Computed values

With HSE06+D3, we obtain for C3H9ClSi (space group P21/m) (at 2 GPa) (remark: doubtful) a hole effective mass (harmonic mean over directions) of 1.607 mₑ. Calculations on TiMo2S2Se4 (space group P3m1) (-3% uniaxial strain along [1-100]) with r²SCAN+D3(BJ) yield an atomic volume of 20.1 Å³ per atom. Calculations on Ba4Zr3O10 (space group I4/mmm) with PBEsol yield a calculated lowest direct bandgap of 3.244 eV. With LDA, we obtain for Y4N2STeSe (space group P-1, #2) (P-1-ordered, unlike-pair fraction 80%) (remark: doubtful: it includes the strain energy of another functional's geometry) a ΔE vs. Cm order of 1.840 meV per atom. With PBEsol, we obtain for YNi2B2 (space group Fddd, #70) an atomic volume of 12.0 Å³ per atom. With HSE06, we obtain for Na2Mn3Cl8 (space group R-3m, #166) (120-degree spin ordering) a calculated energy band gap of 5.22 eV. Calculations on IrCu2Ni (space group I4/mmm, #139) (ε_biax = -1.6% in the (100) plane) with PBEsol yield a net magnetic moment μ of 0.20 μ_B/atom. With GFN1-xTB (tight binding), we obtain for WSSe (space group P-6m2, #187) (ε_biax = +1% in the (0001) plane) (remark: doubtful: it relaxed to a cell whose proportions differ from the given one's by over 8%) an electron effective mass of 0.56 mₑ.